arsenic selenide (space group C2/m, No. 12), holes by r²SCAN+SOC (remark: The undoped crystal's own electrons and holes change the coefficient by 10 μV/K or more up to 10¹⁸ per cm³ at 600 K and up to 10¹⁹ at 900 K, and the second set's often at heavier doping and lower temperature too. Those values, of which some even have their sign reversed, hang on the gap, and on giving electrons and holes the same relaxation time. r2SCAN usually makes a gap too narrow. HSE06 gives these bands a gap of 1.03 eV) -> Seebeck coefficient at 900 K and a carrier concentration of 1e+18 cm⁻³ -148 μV K⁻¹, Seebeck coefficient at 900 K and a carrier concentration of 1e+19 cm⁻³ 392 μV K⁻¹, Seebeck coefficient at 900 K and a carrier concentration of 1e+20 cm⁻³ 334 μV K⁻¹, Seebeck coefficient at 900 K and a carrier concentration of 1e+21 cm⁻³ 142 μV K⁻¹
Fe₃Ti₂As₂ (space group R3m, No. 160) by r²SCAN -> ν of the strongest IR band 273 cm-1, integrated intensity of the strongest infrared absorption band 2799 km/mol, total intensity of the IR-active modes 10534 km/mol, highest longitudinal-optic (LO) polar mode frequency 389 cm-1